Calculated properties

HISS predicts that IrCuO4 (space group #65) has a largest spin moment on one atom of 1.139 μB.

r²SCAN gives MgIn7La4Pt2Li2 (space group #1) (-1.5% biaxial strain in (001), no Poisson relaxation) a mean distance to the nearest neighbour of 2.852 Å, a shortest distance from Li to its first shell of neighbours of 2.736 Å and a longest distance from Li to its first shell of neighbours of 3.364 Å.